Simulation summary

- dimerized Si(100) (2×1) with a single Cl chemisorbed on every dimer atom, one impact of a neutral 25 eV Ar atom, incident along the normal, on a line that passes 1.91 Å from Si 1.2 Å below the top and 0.14 Å from Si 2.5 Å below the top, slab at 0 K, at the moment of the greatest force on the projectile: PBEsol on r2SCAN geometries (remark: not checked against measurements; one trajectory, not a mean) system potential energy measured from that of the unperturbed target and the free projectile 13.03 eV
- gaseous PCl2(NHtBu), name: (tert-butylamino)dichlorophosphine: PBE0-D3(BJ)//ωB97X-D3(BJ) (remark: not checked against measurements) vertical IE 9.17 eV, AEA (anion consists of loosely bound fragments) 1.12 eV, VDE of the anion (dissociated into weakly bound fragments) 3.81 eV
- gas-phase dissociative electron attachment e⁻ + Ga(OiPr)2 → Ga(OiPr) + OiPr⁻: PBE0-D3(BJ)//ωB97X-D3(BJ) (remark: not checked against measurements) thermochemical threshold at 0 K -0.07 eV
- In-Ga-Zn oxide (amorphous, 2:2:1 metal atomic ratio), O atom (bonded to 3 In; 3.53 Å from the defect) at interstitial H (charge +1; as a hydroxyl; nearest metals Ga at 2.4 Å, Zn at 2.6 Å, In at 2.7 Å, Ga at 2.8 Å and In at 2.9 Å): LAK on r2SCAN geometries (remark: such values missed their lab check; a learned potential made the glass) ¹⁷O quadrupolar coupling constant C_Q 4.07 MHz
- gaseous IrCl2Br⁻, doublet, anion of: bromodichloroiridium: ωB97X-D3(BJ) (remark: a ground state's spin is unsure) Ir–Cl distance (center to ligand) 2.273 angstrom, Ir–Br distance 2.372 angstrom, minimum Br-Ir-Cl angle 95 °, maximum Br–Ir–Cl valence angle 96 °, Cl–Ir–Cl interatomic angle 169 °
- alpha-quartz silicon dioxide [P3<sub>2</sub>21, #154], C–Cu complex (C<sub>O</sub>–Cu<sub>i</sub>), charge 0, spin 1/2, about C1 symmetry, nucleus: O with 2 Si at 1.60 to 1.65 Å, 2.79 Å from the atom with the most spin: r2SCAN on HSE06 geometries (remark: in a test radical the isotropic part was over 25% off the all-electron value) isotropic ¹⁷O hyperfine constant A<sub>iso</sub> -8.58 MHz, ¹⁷O anisotropic hfi parameter (A∥ − a)/2 -2.16 MHz
- Mo self-diffusion along the coincidence interface of Mo(110) with bcc Ta(110), coincidence lattice with 9:8 surface cells, θ = 19.5°, ε(Ta) = 1.1%, 1.1%: PBEsol (remark: the same calculation in r2SCAN missed its lab check; an idealized interface; metastable, as the host can rebuild around the defect; the defect probably lies lower away from the interface; an atom of the conductor has entered the other material) activation energy in the easiest direction minus the bulk value 0.38 eV
- amorphous InZnO_x (In/Zn = 1/3), Zn atom (bonded to 5 O; to 4 O without the defect; 2.54 Å from the defect) at interstitial H (charge +1; as a hydroxyl; nearest metals Zn at 2.5 Å, Zn at 2.5 Å, Zn at 2.6 Å, Zn at 2.6 Å and Zn at 2.6 Å): HSE06 on r2SCAN geometries (remark: such values missed their lab check; a learned potential made the glass; includes a lasting rearrangement of the glass) ⁶⁷Zn NMR quadrupolar coupling parameter C_Q 11.9 MHz
- amorphous Al2O3 with 7.2 OH per nm², surface Al atom (bonded to 5 O, and to F of the adsorbate; 1.9 Å below the adsorbate-free surface's top heavy atom) beside intact adsorbed XeF2, coverage 0.90 per nm²: r2SCAN ΔSCF on r2SCAN+rVV10 geometries (remark: its lab check passed, but had no case like this; one small patch, and a learned potential made the glass; the surface is metastable, as it has a lower form; its calibration, in a metal, may not carry over; at best metastable, as a reacted form is lower) Al 2p3/2 XPS binding energy referred to the vacuum level of the surface before adsorption and calibrated to a single measured peak 80.08 eV
- RuCl4 + H2 → RuH2Cl4 (gas phase, oxidative addition): transition-state theory with Eckart tunneling on PBE0-D3(BJ)//ωB97X-D3(BJ) (remark: the same calculation in ωB97M-V missed its lab check on rates; a ground state's spin is unsure; spin-contaminated; part of the path wasn't followed, so the barrier may be higher; a far lower saddle may exist; may be far slower at low pressure) log10 of the high-pressure-limit rate constant (cm³ molecule⁻¹ s⁻¹) at 100 °C -24.8, log10 of the high-pressure-limit rate constant (cm³ molecule⁻¹ s⁻¹) at 200 °C -21.9, log10 of the high-pressure-limit rate constant (cm³ molecule⁻¹ s⁻¹) at 300 °C -20.0, log10 of the high-pressure-limit rate constant (cm³ molecule⁻¹ s⁻¹) at 400 °C -18.7
- gas-phase dissociative ionization e⁻ + GaCl(OEt) → Ga(OEt) + Cl⁺ + 2 e⁻: ωB97M-V//ωB97X-D3(BJ) (remark: not checked against measurements) thermochemical threshold at 0 K 15.09 eV
- wurtzite AlN [P63mc], Zn on Al's site, charge -1, no free-carrier scattering, 1e20 defects/cm³, 300 K, relaxation-time approximation: r2SCAN + T-matrix and Boltzmann transport (remark: this method missed its lab check on dopants that give free carriers; the defect's scattering is probably a little low) 50% accumulation frequency of the lattice thermal conductivity 3.3 THz, cutoff phonon mean free path for 50% accumulation of κ<sub>lat</sub> 420 nm
- gas-phase ion-pair formation e⁻ + ZnMe(OEt) → Zn(OEt)⁻ + CH3⁺ + e⁻: B2GP-PLYP-D3(BJ)//ωB97X-D3(BJ) (remark: not checked against measurements) thermochemical threshold at 0 K 11.27 eV
- ionization equilibrium [PO<sub>2</sub>(OH)<sub>2</sub>]⁻ ⇌ H⁺ + [PO<sub>3</sub>(OH)]²⁻ in water: r2SCAN-D4/SMD//B3LYP-D4 with no outer waters and a literature proton hydration energy (remark: the same calculation in ωB97M-V/SMD missed its lab check; the method's mean absolute error on like measurements is 4.0 log units) acid dissociation constant (pKa) at 25 °C 13.0
- zinc-blende GeSi [F-43m], P on Ge's site, ordered model, charge +1, no free-carrier scattering, 1e20 defects/cm³: HSE06 (partly with r2SCAN force constants) + T-matrix and Boltzmann transport (remark: the same calculation in r2SCAN missed its lab check on dopants that give free carriers; the real, disordered material conducts heat much less well) mean rate of pure mass-difference scattering of phonons by defects at 0.5 THz 0.0031 ns⁻¹, mean rate of pure mass-difference scattering of phonons by defects at 1 THz 0.050 ns⁻¹, mean rate of pure mass-difference scattering of phonons by defects at 1.5 THz 0.26 ns⁻¹, mean rate of pure mass-difference scattering of phonons by defects at 2 THz 0.94 ns⁻¹, mean rate of pure mass-difference scattering of phonons by defects at 3 THz 9.4 ns⁻¹, mean rate of pure mass-difference scattering of phonons by defects at 4 THz 37 ns⁻¹
- SiO<sub>2</sub> on strained Si<sub>0.75</sub>Ge<sub>0.25</sub>(001) lattice-matched in plane to Si, Si atom (bonded to 3 Si at 2.36 to 2.44 Å and 1 Ge at 2.66 Å; 2.2 Å from the defect's centre; 2.3 Å into the Si0.75Ge0.25 from the interface) at a Ge vacancy (charge 0; 0.5 Å into the Si0.75Ge0.25 from the interface) in a stack: r2SCAN ΔSCF on HSE06 geometries (remark: atoms' shifts narrowly missed their lab check; one small model of the interface; the alloy is an ordered stand-in; atoms move off their sites; the frozen core made Si's shifts 12% too large in test molecules) Si 2p core-level shift relative to the same atom in the defect-free structure 0.27 eV